DFT-r2SCAN run on NbMoAl10 (space group R-3), Sn substituting for Al (next to 9 Al and 3 Mo), 1 in 40 finished: substitution energy = 1.16 eV
DFT-PBE run on orthorhombic ordered HfSi0.5Ge0.5 (space group Pmmm) finished: density of states within about 0.4 eV of the Fermi energy = 0.469 states/eV per atom
DFT (LDA) run on tetragonal ordered Ta0.5Nb0.5Ru (space group P4/mmm) (remark: doubtful: it includes the strain energy of another functional's geometry) finished: ΔHf = -0.26 eV/atom
DFT-PBE run on monoclinic ordered Hf0.5Ti0.5N (space group P2/m), vanadium substituting for Ti (site 2 of 2), substituted fraction x = 1/6 finished: density of states within about 0.4 eV of the Fermi energy = 0.410 states/eV per atom, near-EF spin polarization = -0.61 %, net μ_spin per cell = 1.142 μ_B, maximum local spin moment = 1.477 μ_B
PW91 run on MgZnNF (space group P-6m2), (11-20) surface, 3.5 Å film finished: valence band maximum below the vacuum level = 5.25 eV
DFT (LDA) run on monoclinic CaCd2C3N6(010) slab (space group C2/m), thickness t = 10.7 Å finished: theoretical energy band gap = 2.59 eV
DFT-PBEsol run on orthorhombic Pt2GaSb(100) slab (space group Pmn2_1), thickness t = 3.8 Å finished: γ_surf = 0.97 J/m^2
DFT-PBE run on HfZrO4 (space group Pmmn) (remark: doubtful: it includes the strain energy of another functional's geometry) finished: ΔHf = -3.48 eV/atom
MS2 run on trigonal GaAl2P3(11-20) slab (space group P3m1), thickness t = 3.9 Å finished: EA = 3.68 eV
PBE+D3(BJ) run on monoclinic Ta2MoReS8 (space group Cm), sheet, N = 2 layers finished: work function = 5.47 eV
RPBE+D3 run on triclinic Ge2SnSiO8 (space group P1) finished: average electron effective mass = 0.57 m_e
Stillinger-Weber (force field) run on rhombohedral CdHg3Zn4Se8 (space group R3m) finished: elastic constant C44 = 19.22 GPa, highest Gamma-point phonon wavenumber of the calculated cell = 317.2 cm⁻¹, formation energy referenced to the R3m phases of CdZnSe2 and HgZnSe2 = 0.106 meV atom⁻¹, Voigt-Reuss-Hill Poisson ratio ν_VRH = 0.320, polycrystalline longitudinal sound velocity = 3.724 km s⁻¹, vt (polycrystal) = 1.916 km s⁻¹